Simulation summary

trigonal Sb3AsSe5S (#156) by r2SCAN+rVV10 -> bulk modulus B 36 GPa
orthorhombic Tl6Ti2O6S (#59) by r2SCAN+rVV10 -> bulk modulus B 21 GPa
cubic PdGa (#198) by r²SCAN -> bulk modulus B 148 GPa
orthorhombic Ca2LuInSe4 (#65) by r²SCAN -> bulk modulus B 49 GPa
monoclinic NH4In4IBr4 (#8) by r2SCAN+rVV10 -> bulk modulus B 16 GPa
rhombohedral AlTiN2 (#166) by r2SCAN+rVV10 -> bulk modulus B 285 GPa
hexagonal hafnium disilicide (#180) by r²SCAN -> bulk modulus B 144 GPa
FeSn2GeS4 (P1) by r²SCAN -> bulk modulus B 65 GPa
Sc2Cd2O (P-3m1) by r2SCAN+rVV10 -> bulk modulus B 94 GPa
hexagonal MoSi (#187) by r²SCAN -> bulk modulus B 209 GPa
orthorhombic Cd2PI (#33) by r²SCAN -> bulk modulus B 32 GPa
monoclinic tungsten trioxide (#14) by r2SCAN+U -> bulk modulus B 41 GPa [lab value: bulk modulus 27 GPa]